We ran HSE06 on r2SCAN geometries on an O atom (bonded to 1 Ga and 3 Zn; 3.56 Å from the defect) at an O vacancy (charge 0; the missing O was bonded to 1 Ga and 3 Zn; nearest metals Ga at 1.4 Å, Zn at 1.7 Å, Zn at 2.0 Å, Zn at 2.3 Å and Zn at 3.4 Å) in Ga-Zn-O in the amorphous phase (Ga:Zn at. ratio 1:5) (remark: such values missed their lab check; a learned potential made the glass) and found that its ¹⁷O quadrupole coupling C_Q (eQV_zz/h) is 2.99 MHz.
When interstitial C next to interstitial C in 4H-SiC (P63mc) (net spin 1 μB at charge +1 and 0 μB at charge 0) is calculated with HISS + one-dimensional multiphonon theory with HSE06 coupling (remark: from an extrapolated curve; such values missed their lab check badly, and real capture can be far faster), the hole-capture cross section of the 0 charge state at 300 K, direct multiphonon process is 3.8e-16 cm².
We ran r2SCAN+rVV10 on Ge/wurtzite ZnO(10-10) (single adatom, bare surface) (remark: a lower site may have been missed; the adatom is metastable, as it's lower once it enters or rearranges the surface) and found that its shortest interatomic distance to O at the equilibrium adsorption site (lowest in energy) is 1.90 Å, its had at the global-minimum site (zero at the clean surface's outermost atom) is 1.48 Å, its atoms-in-molecules (AIM) charge at the lowest-energy site is 0.73 e and its unsigned Hirshfeld spin moment of the adatom in its ground-state adsorption site is 0.00 μ_B.
We ran RPBE on rescaled r2SCAN geometries on a free-standing 1.15 nm diameter [2-1-10] nanowire of Ta2N (P-3m1) (24 atoms per repeat, as Ta16N8, 300 K, current along the wire) (remark: not checked against measurements) and found that its G_ball is 5.28 G₀, its ballistic conductance per unit cross-sectional area is 0.385 ×10¹⁵ S/m², its ballistic conductance per unit area relative to bulk is 0.567, its CRTA conductivity divided by the bulk value at identical τ is 0.227 and its majority-spin ballistic conductance fraction G_maj/(G_maj + G_min) is 56 %.
We ran r²SCAN on a Si vacancy near the interface of SiO2 on Si(001) under 1.5% biaxial tension (2.1 Å into the Si from interface 1, at a site bonded to 4 Si) (remark: one site in one model; the defect moves or rebonds away from this site; includes a wider rearrangement of the stack; its rebonding leaves an atom further out short of a bond; the same calculation in HSE06 missed its lab check) and found that its thermodynamic transition level ε(0/-1) relative to the Si valence band maximum is 0.34 eV.
We ran r2SCAN+rVV10 on polar orthorhombic (Pca21) HfO2 with Sc on 9.38% of the cation sites and V on 9.38% of the cation sites (stress-free, one quasi-random Hf26Sc3V3O64 cell) and found that its average AIM (Bader) charge of Sc is 2.13 e, its average AIM (Bader) charge of Hf is 2.73 e, its average AIM (Bader) charge of V is 2.36 e and its average AIM (Bader) charge of O is -1.32 e.
When substitutional magnesium (Mg_Ga) near the interface in an amorphous SiO2-on-InGaZnO4 stack, both layers amorphous (2.7 Å into the amorphous InGaZnO4 from interface 1) is calculated with HISS (remark: one site in one model; shallow levels aren't counted), the q(EF = E_VBM), a-InGaZnO4 is 1 e and the thermodynamically stable charge state for EF at the a-InGaZnO4 CBM is -1 e.
When the Ga_Al-Ga_Al associate in α-aluminium oxide (R-3c, No. 167) (charge +1, spin 1/2, about C1 symmetry, nucleus: Ga with 6 O at 1.87 to 2.15 Å, part of the defect, 2.15 Å from the atom with the most spin) is calculated with HSE06 (remark: the isotropic part lacks core polarization), the principal value of A(⁶⁹Ga) closest to zero is -16.7 MHz, the gallium-69 hyperfine parameter along the principal axis of second-strongest coupling is -17.5 MHz and the ⁶⁹Ga principal hyperfine coupling constant (largest in magnitude) is -17.8 MHz.
We ran HSE06+D3(BJ) on a near-interface hydrogen interstitial in a-HfO2/ML-MoS2 (0.4 Å into the monolayer MoS2 from interface 2, bonded to 1 O at charge +1, bonded to 1 S at charge -1) (remark: one site in one model) and found that its total spin moment in charge state +1 is 0.00 μ_B, its length of the shortest bond formed by the H atom, with O, charge state +1 is 0.961 Å and its intrinsic atomic orbital (IAO) partial charge of H in charge state +1 is 0.36 e.
We ran LC-ωPBE-D3(BJ)/SMD//B3LYP-D4 on the aqueous cleavage of the In-O bond of In(OH)2(H2O)-OSi(OH)3 (a cluster model of a silicate of In) by F⁻ (3 further explicit waters, etchant at 1 mol/L, a path on which the metal first binds the new group) (remark: this method missed its lab check; includes the metal's uptake of water; the metal may hold too few waters; forms with a further bridge, which can be much lower, were left out) and found that its ΔG(separated reactants → reactant complex) at 25 °C is -10.9 kJ/mol, its activation free energy from the separated reactants to the first transition state (In–F bond formation) at 25 °C is 1.9 kJ/mol, its Gibbs free energy of TS2 (2 H transfers) relative to the separated reactants at 25 °C is 1.5 kJ/mol and its G(TS3, In-O breaking) − ΣG(isolated reactants) at 25 °C is 5.3 kJ/mol.
We ran r²SCAN on a hydroxyl's O at interstitial H (charge -1; with two electrons trapped on metals) in In-Ga-O in the amorphous phase (In:Ga at. ratio 1:2) (remark: such values missed their lab check; a learned potential made the glass; some sites may ionize in a larger cell; some sites aren't minima in HSE06; most sites include a lasting rearrangement of the glass; most sites are probably less stable than at charge +1) and found that its 4-site mean of the magnitude of C_Q = eQV_zz/h for O-17 bound to 2 In and 1 Ga is 5.02 MHz, its 11-site mean of the magnitude of C_Q = eQV_zz/h for O-17 bound to 1 In and 1 Ga is 6.20 MHz and its 7-site mean of the magnitude of C_Q = eQV_zz/h for O-17 bound to 1 In and 2 Ga is 4.46 MHz.
We ran PBEsol on r2SCAN geometries on Mn migration by the vacancy mechanism in VN (P-6m2) (on V's site, paired with a vacancy of V, rich limits set by the pure elements or spontaneous vacancies, ignoring other compounds) (remark: the same calculation in r2SCAN missed its lab check; diffusion in real samples may be far faster) and found that its V-rich activation energy for diffusion via equilibrium vacancies is 7.34 eV and its N-rich activation energy for diffusion via equilibrium vacancies is 4.58 eV.
We ran BEEF-vdW on rev-vdW-DF2 geometries on an ordered monolayer of the carboxylic acid C12H25NO2 (R-COOH → RCOO* + ½ H2, R = 11-aminoundecyl) on clean Cu(100) (remark: this kind of calculation missed its lab check) and found that its surface coverage that minimizes the energy per molecule (out of 3.94, 4.51 and 5.26) is 4.51 molecules/nm².
We ran RPBE ΔSCF on r2SCAN+rVV10 geometries on a surface Ru atom (bonded to O and 9 Ru, and to O of the adsorbate; 1.1 Å below the adsorbate-free surface's top heavy atom) beside the adsorbed product of the step MeOH → OMe* + H* (MeOH dissociates at a bond to H) on Ru(0001)-(2×2) with 0.25 ML of O in hcp sites (coverage 0.99 per nm²) (remark: the product may have lower forms) and found that its BE(Ru 3d5/2) relative to the Fermi edge with single-line experimental calibration is 280.24 eV and its ruthenium 3d5/2 core-electron binding energy shift (ΔCEBE) from the same level in the substrate is 0.25 eV.
We ran HSE06 on Zr_Al in wurtzite aluminium nitride (P6_3mc, No. 186) (charge -1, spin 1, about C3v symmetry, nucleus: Al with 4 N at 1.86 to 1.93 Å, 2.84 Å from the atom with the most spin, mean of 3 alike) (remark: the isotropic part lacks core polarization) and found that its ²⁷Al isotropic hyperfine coupling constant is 1.54 MHz and its b(²⁷Al) = (A∥ − A_iso)/2 is 0.76 MHz.
When the band of the Si-O stretch of OH bonded to Si (the lower in wavenumber of 2 such; one mode per cell) at the reacting site after the step O-Ru(EtCp)* + N2H4 → O-Ru(NHNH2)* + EtCpH (earlier: Ru(EtCp)(dmpd) binds at O-H and loses dmpd as Hdmpd; dmpd = 2,4-dimethylpentadienyl) on α-cristobalite SiO2(101) with 4.9 single silanols per nm² (1.6 nm² cell) is calculated with PBEsol (remark: not checked against measurements; the product may have lower forms), the per-cell infrared absorption intensity for light polarized normal to the surface is 33 km/mol.
We ran HSE06 on Bi_Se in zinc-blende ZnSe (F-43m, No. 216) (remark: a charge may not be stable; a further charge may be stable; not checked against measurements) and found that its highest stable charge q is 3 e.
When adsorbed NF3 on a bare monoclinic HfO2 (001) surface (coverage 0.95 per nm², intact) is calculated with HSE06-D3//r2SCAN+rVV10 (remark: not checked against measurements; the surface is metastable, as it has a lower form; at best metastable, as a reacted form is lower in r2SCAN+rVV10), the adsorption energy E_ads (negative = exothermic) is -0.23 eV.
We ran PBE0-D3(BJ)/SMD//B3LYP-D4 on the cleavage of the Si–N bond in the silicon nitride model cluster Si(NH2)2F-NHSiH3 by aqueous HF2⁻ in the presence of NH4⁺ (3 further explicit waters, etchant at 1 mol/L, its parts already together, associative path) (remark: this method missed its lab check) and found that its ΔG(separated reactants → reactant complex) at 25 °C is 17.8 kJ/mol, its Gibbs free energy of the second intermediate (adduct) relative to the separated reactants at 25 °C is -24.2 kJ/mol, its Gibbs energy ΔG of transition state 3 (silicon–oxygen bond formation) at 25 °C with respect to the reactants at infinite separation is -1.8 kJ/mol and its free energy of adduct intermediate IM3 with respect to the isolated reactants at 25 °C is -46.9 kJ/mol.
When a Zn atom (bonded to 4 O; to 5 O without the defect; 3.16 Å from the defect) at an O vacancy with one H 2.5 Å away (charge -1; as H on metal; the missing O was bonded to 2 In, 1 Ga and 1 Zn; the metals nearest to the vacant site are In at 1.8 Å, In at 1.9 Å, Ga at 2.3 Å, Zn at 2.5 Å and Zn at 3.7 Å) in amorphous InGaZnO_x (In/Ga/Zn molar ratio 1/3/2) is calculated with LAK on r2SCAN geometries (remark: such values missed their lab check; a learned potential made the glass; metals trap two of the electrons, and in HSE06 such forms are almost never as stable as charge +1; the sign means little, as η is near 1), the nuclear quadrupole coupling constant C_Q of ⁶⁷Zn is -21.8 MHz.
We ran harmonic transition-state theory on optB88-vdW//rev-vdW-DF2 on the reaction O2* → 2 O* on Ir(111) precovered with 1.2 (Cp) per nm² (1.61 nm² cell) (remark: the same calculation in rev-vdW-DF2 missed its lab check on clean surfaces' barriers) and found that its 200 °C forward rate constant, log10(k/s⁻¹) is 12.3, its 300 °C forward rate constant, log10(k/s⁻¹) is 12.4, its 400 °C forward rate constant, log10(k/s⁻¹) is 12.5 and its log10 of the reverse reaction rate per site in s⁻¹ at unit coverages and 300 °C is -7.0.
When diffusion of the pair of substitutional Sn and a vacancy on Al sites along the Σ3 (111)[1-10] symmetric tilt grain boundary in CsCl-type IrAl is calculated with RPBE (remark: not checked against measurements), the energy change on moving the defect from bulk IrAl to the boundary (negative if energetically favourable) is -0.41 eV.
When Rh_Si in diamond cubic elemental silicon (neutral, 1 unpaired electron) is calculated with HSE06 (partly with r2SCAN force constants) + T-matrix and Boltzmann transport (remark: the same calculation in r2SCAN missed its lab check; leaves out scattering by the defect's spin or reorientation; rough, as its electronic state depends on the k-points), the κL at 300 K with 1 × 10¹⁷ defects/cm³ is 169 W/(m K), the lattice thermal conductivity at 300 K for a defect concentration of 1 × 10¹⁸ cm⁻³ is 151 W/(m K), the κ_lat(300 K) at a defect concentration of 1×10¹⁹ cm⁻³ is 104 W/(m K) and the κL at 300 K with 1 × 10²⁰ defects/cm³ is 42.1 W/(m K).
When Mo_i in ordered ZnSe0.25S0.75 (P-43m, No. 215) (an ordered alloy) is calculated with DD-RSH-CAM, the distance between Mo and its nearest neighbor S in the +3 charge state is 2.56 Å, the distance between Mo and its nearest neighbor S in the +2 charge state is 2.60 Å, the distance between Mo and its nearest neighbor S in the +1 charge state is 2.61 Å, the distance between Mo and its nearest neighbor Zn in the 0 charge state is 2.58 Å and the distance between Mo and its nearest neighbor S in the -1 charge state is 2.42 Å.